a regular Si-O bond near the interface of SiO2 on Si0.75Ge0.25(001) strained to Si, 0.6 Å into the Si0.75Ge0.25 from interface 1, total charge 0, reaction: Si-O + HF → Si-F + H-O by r2SCAN + transition-state theory with a kT/h prefactor (remark: one path at one site in one model; not checked against measurements) => lg(kf/s⁻¹), ZPE-corrected, at 125 °C 0.3, lg(kf/s⁻¹), ZPE-corrected, at 400 °C 5.7, decadic logarithm of the ZPVE-corrected rate constant of the reverse reaction in s⁻¹ at 125 °C 9.0, decadic logarithm of the ZPVE-corrected rate constant of the reverse reaction in s⁻¹ at 400 °C 10.8
near-interface Si dangling bond with two O and one Si back-bonds at SiO2 on Si(111), 1.4 Å into the amorphous SiO2 from interface 1, total charge 0, reaction: Si• + HF → Si-F + H by LC-ωPBE + transition-state theory with a kT/h prefactor (remark: one path at one site in one model; the released atom ends up bonded, not free; not checked against measurements) => lg(kf/s⁻¹), ZPE-corrected, at 125 °C 8.7, lg(kf/s⁻¹), ZPE-corrected, at 400 °C 10.6